First-principles data

Compound & Space group & Functional & Result \\
\hline
CrFe5 & Cmmm & r2SCAN & magnetization M 1.72 μB per atom \\
tetragonal Ir3Ga & I4/mmm, No. 139 & r2SCAN & E_f -0.15 eV/atom \\